## amorphous HfO2 with 6.7 OH per nm², then modified (added HCl: 0.8 per nm²), recoil ejection of HfCl from the surface, kick along the outward normal to the group HfCl as a whole, which has 6 Hf-O bonds to the surface and whose Hf lies 3.26 Å below the highest atom, 1.19 nm² cell at 0 K
HSE06 on r2SCAN geometries results
remark: not checked against measurements; a learned potential made the glass
unrelaxed binding energy of HfCl (cost of removal as a neutral unit, all atoms fixed): 21.03 eV